DFT results

formula & system & method & remark & O 1s chemical shift in binding energy, referenced to the average of all O sites in the defect-free film [eV] \\
\hline
amorphous InGaZnO₄ with a low mass density of 5.53 g cm⁻³ & O atom (neighbours Ga at 1.88 Å (which has 4 O), Ga at 1.89 Å (5 O), Ga at 1.93 Å (5 O)), non-defective cell, melt-quench realization 7 & LAK ΔSCF on r2SCAN geometries & not checked against measurements; a learned potential made the glass & 0.45 \\